DFT results

[12̄10]-tilt symmetric grain boundary on (101̄1) in hcp-Hf by LAK + Landauer transport (remark: the same calculation in r2SCAN missed its lab check) => resistance-area product 1.69 fΩ m², electron reflection coefficient R (mean) 46.4 %, conductance per area from the Landauer formula 0.2740 ×10¹⁵ S/m²
amorphous In-Ga-Zn oxide (In:Ga:Zn = 2:1:3), O atom (neighbours Ga at 1.86 Å (which has 3 O), Zn at 2.02 Å (5 O), In at 2.39 Å (6 O), In at 2.41 Å (6 O); 2.91 Å from the defect) at an O vacancy (charge +1; the missing O was bonded to 1 In, 1 Ga and 2 Zn; nearest metals Ga at 1.8 Å, Zn at 2.2 Å, Zn at 2.3 Å, In at 2.5 Å and Zn at 3.5 Å) by LAK on r2SCAN geometries (remark: a learned potential made the glass; this form is never the stable one in HSE06) => s-projected atomic spin population (PAW sphere) 0.004 electrons, on-site p spin magnetisation within the PAW radius 0.058 electrons
gas-phase dissociation MnCpF → MnCp + F by r2SCAN-D4//ωB97X-D3(BJ) (remark: not checked against measurements) => BDE(0 K) 5.39 eV
single Cu adatom on clean Si(100)-p(2×2) with buckled dimers by DFT-PBEsol (remark: the same calculation in r2SCAN+rVV10 missed its lab check on metal adatoms; the adatom is metastable, as it's lower once it enters or rearranges the surface) => adatom binding energy relative to the free atom (negative = bound) -3.468 eV
ZnS (space group F4̄3m, No. 216), ISF lying in the (111) plane, p-type, carrier concentration 2×10²⁰ cm⁻³ by DFT-r2SCAN (remark: not checked against measurements) => planar fault energy 12.5 mJ/m²
aqueous conversion of [Cu(C6H5O7)(H2O)3]⁻ (octahedral, doublet, ligand bound by 1 alcohol OH and 2 carboxyl O, protonated at coordinated alcohol O) to [Cu(C6H5O7)(H2O)4]⁻ (octahedral, doublet, ligand bound by 1 alcohol OH and 1 carboxyl O, protonated at coordinated alcohol O), balanced by liquid water; ligand, in any protonation state: citrate by PBE0-D3(BJ)/SMD//B3LYP-D4 with no outer waters (remark: not checked against measurements) => standard ΔG at 25 °C 18.1 kJ mol⁻¹
bixbyite In₂O₃, Si replacing In, 8a site, CN = 6 (O), d_avg = 2.18 Å by DFT-r2SCAN => Q_Bader(Si), q = +1 3.27 e
elementary step Si₃H₈* + * → SiH₃SiH₂SiH₂* + H* on Mo₅Si₃(110) with Si termination by r2SCAN+rVV10//rev-vdW-DF2 (remark: the same calculation in rev-vdW-DF2 missed its lab check; it probably has a faster way to split; no saddle, as the path falls straight to the products; a reactant or product has no intact minimum; further bonds break past the saddle) => peak energy of the proposed reaction pathway with respect to the gaseous reactant -2.15 eV
dried a-SiO₂ slab with a free OH coverage of 1.4 nm⁻² and strained Si exposed at the surface, O atom (in C5HF6O2; bonded to C, and to Si of the surface) of reacted hexafluoroacetylacetone (enol) (split into C5HF6O2 (on Si) and H (on O)), adsorption density 0.69 nm⁻² by r2SCAN+rVV10 (remark: one small patch, and a learned potential made the glass; the surface is metastable, as it has a lower form; other products may be lower) => bond length d(O-C) 1.33 angstrom, length of the O-Si bond to the substrate 1.65 angstrom, Δz above the uppermost heavy atom of the adsorbate-free surface 0.0 angstrom
gaseous SiH2(OSiH3), name: dihydrido(siloxo)silicon by ωB97X-D3(BJ) => zero-point energy EZP 1.240 eV, min. harmonic vib. freq. 42 cm⁻¹, highest harmonic frequency 2273 cm⁻¹
KAu₄In₆ (space group P6̄m2, No. 187), r²SCAN geometry by r2SCAN + SOC + Boltzmann transport with a constant mean free path (remark: not checked against measurements) => transverse ordinary magnetoresistance Δρ/ρ0 (three-axis mean, B × mean free path = 100 T·nm) 4.1 %, transverse ordinary magnetoresistance Δρ/ρ0 (three-axis mean, B × mean free path = 1000 T·nm) 82 %, orbital magnetoresistance with field parallel to current (average of three axes, B times mean free path = 100 T nm) 1.7 %, orbital magnetoresistance with field parallel to current (average of three axes, B times mean free path = 1000 T nm) 25 %
perovskite CaTiO₃ with 1 V_Ti + 2 V_O per 8 f.u., stress-free P1 cell, most stable ordering found, pseudocubic frame with a ≤ b ≤ c, single-domain state at 0 K, strain held fixed by DFT (LDA) (remark: the same calculation in r2SCAN+rVV10 missed its lab check; the cell is polar, so this may be a frozen ferroelectric's response; r2SCAN+rVV10 overestimates undoped CaTiO3's permittivity) => Tr(ε_static)/3 58.4, static relative permittivity along the a axis 58.3, static permittivity εb 58.0, εc(0) 58.9